First-principles data

Task: estimate the rVV10 result for NbZrHfTe6 [No. 156] (+1.6% (0001) biaxial strain, out-of-plane dimension fixed).
Answer: lowest optical-branch frequency at the BZ center (negative for an imaginary mode) 18.74 cm-1

Q: What does PBEsol give for TaRhCoZn [I-4m2] (at 20 GPa)?
A: The lowest optical-branch frequency at the BZ center (negative for an imaginary mode) is 168.0 cm-1.

Q: What does r2SCAN give for Ta2BaAs2O11 [No. 166] ((11-20)-plane biaxial strain: -2.4%)?
A: The lowest optical-branch frequency at the BZ center (negative for an imaginary mode) is -102.1 cm-1, the ε∞ (isotropic average) is 3.649 and the orientationally averaged refractive index in the long-wavelength limit is 1.910.

Q: What does r2SCAN give for TiW [Fd-3m]?
A: The lowest optical-branch frequency at the BZ center (negative for an imaginary mode) is 146.0 cm-1.